DFT results

formula  symmetry  case  functional  A({122})/A_total from the Wulff construction [%]
RbGa2TiSbO8  P42/m  face: (1 2 2)  r2SCAN meta-GGA  28